Simulation summary

According to DD-PBE0 on HSE06 geometries, substitutional titanium on the aluminum site next to interstitial hydrogen in AlN (charge -1, spin 1/2, about Cs symmetry, nucleus: Al with 4 N at 1.86 to 1.90 Å, 3.13 Å from the atom with the most spin) (remark: the isotropic part lacks core polarization) has an isotropic ²⁷Al hyperfine coupling a of 18.2 MHz and an axial ²⁷Al hyperfine coupling b (A∥ = a + 2b) of 0.69 MHz.
At the DD-PBE0 on HSE06 geometries level, substitutional niobium on the aluminum site in corundum (Al2O3) (charge +1, spin 1/2, about C1 symmetry, nucleus: Al with 6 O at 1.85 to 1.98 Å, 3.59 Å from the atom with the most spin) (remark: the isotropic part lacks core polarization) shows an isotropic ²⁷Al hyperfine coupling a of 11.5 MHz and an axial ²⁷Al hyperfine coupling b (A∥ = a + 2b) of 0.99 MHz.